compound & space group & system & method & remark & result \\
\hline
YPd$_5$Ga & P4/mmm, #123 & - & PET-OMAD-S (machine-learned potential) & - & bulk modulus B 138 GPa \\
MgCdSi2P4 & I-4 & -2.4% biaxial strain in the (001) plane & DFT-PBEsol & - & atomic volume 20.4 Å³ per atom \\
AgHS & Aem2, #39 & - & r2SCAN+D3(BJ) & without LO-TO splitting & highest optical phonon frequency at Γ 2426 cm-1 \\
Ge$_5$Si$_3$ & Cm, #8 & biaxially strained by -2% in the (010) plane & DFT-HSE06 & - & atomic volume 21.1 Å³ per atom \\